First-principles data

Task: estimate the r2SCAN on r2SCAN+rVV10 geometries result for a free-standing (100) film of 6 cation layers cut from polar orthorhombic (Pca21) Hf0.5Zr0.5O2 (polar axis c, Hf and Zr in alternate planes, 1×2 cell, bare, doped with 2 Gd for Hf and 1 O vacancy per 51 Å² cell, dopants in the outermost cation layer at the face with the lower vacuum level before doping) (remark: not checked against measurements; the doped film is only metastable).
Answer: solution energy (taking up bixbyite Gd2O3 and giving off monoclinic HfO2) 0.115 eV per Gd and change on doping in the vacuum-level step (face with the higher vacuum level before doping minus face with the lower vacuum level before doping) 1.33 eV

Task: estimate the LDA on r2SCAN+rVV10 geometries result for a free-standing (1̄11) slab of monoclinic (P21/c) HfO₂ with 6 cation layers (gadolinium doping in the outermost cation plane, 2 Gd in place of Hf plus 1 O vacancy per 44 Å², bare surfaces) (remark: not checked against measurements).
Answer: solution energy (taking up bixbyite Gd2O3 and giving off monoclinic HfO2) -0.500 eV per Gd and change on doping in the vacuum-level step (face near the dopants minus far face) -1.14 eV

Q: What does LDA on r2SCAN+rVV10 geometries give for a freestanding (100)-oriented ZrO₂ thin film 6 cation layers thick, cut from the ferroelectric orthorhombic Pca2_1 phase (polar axis c, 1×2 cell, bare, doped with 2 Gd for Zr and 1 O vacancy per 51 Å² cell, dopants in the middle layers) (remark: not checked against measurements; the doped film is only metastable)?
A: The solution energy (taking up bixbyite Gd2O3 and giving off monoclinic ZrO2) is 0.478 eV per Gd and the magnitude of the change on doping in the vacuum-level step is 0.30 eV.